Compound; Case; Method; Remark; Reaction energy (electronic) [eV]; Δ_rG at 200 °C, p_i = 1 bar for every gas [eV]; Δ_rG at 300 °C, p_i = 1 bar for every gas [eV]; Δ_rG at 400 °C, p_i = 1 bar for every gas [eV]
reaction Ru(cod)(CO)3(g) + 1/9 (CH3)3CNH2(g) → Ru(s) + 59/18 CH3CCH(g) + 3/2 CO2(g) + 1/9 HCN(g); cod: 1,5-cyclooctadiene; r2SCAN+rVV10//rev-vdW-DF2; this method missed its lab check, putting depositions too far uphill; 5.31; 1.84; 1.19; 0.55
the reaction 1/2 [RhCl(CO)2]2(g) + HCHO(g) → Rh(s) + 3 CO(g) + 1/2 H2(g) + HCl(g); -; RPBE//rev-vdW-DF2; this method missed its lab check, putting depositions too far uphill; 2.01; -0.22; -0.62; -1.03
the reaction IrF6(g) + 3/2 SiHCl3(g) + 3/2 H2(g) → Ir(s) + 3/2 SiF4(g) + 9/2 HCl(g); -; rev-vdW-DF2; this method missed its lab check, putting depositions too far uphill; -10.09; -11.38; -11.65; -11.91
the reaction Mo(acac)3(g) + 9/2 CH3CH2OH(g) → Mo(s) + 21/2 CH3CHO(g) + 3/2 C2H4(g); acac: acetylacetonate; rev-vdW-DF2; this method missed its lab check, putting depositions too far uphill; 7.24; 0.81; -0.34; -1.48